Simulation summary

[rev-vdW-DF2] reaction SiH2I2* → SiH2I* + I* on Si-terminated PtSi(011) (axes b < a < c) precovered with 6.3 I per nm², 1.58 nm² surface supercell (remark: not checked against measurements; the surface itself rearranges): surface reaction energy ΔE, each adsorbate in its own cell = 0.91 eV
[harmonic transition-state theory on rev-vdW-DF2] reaction MoCp2Cl2* → MoCp2Cl* + Cl* on Mo(110) precovered with 24.0 B per nm², 1.75 nm² surface supercell (remark: this method missed its lab check on clean surfaces' barriers; the search may have missed a lower arrangement of the layer; may be too fast, as any rise to the separated fragments isn't counted): log10 k_fwd (s⁻¹) at 200 °C = 9.4, log10 k_fwd (s⁻¹) at 300 °C = 10.0, log10 k_fwd (s⁻¹) at 400 °C = 10.5, log10 of the reactive sticking probability at 300 °C = 0.0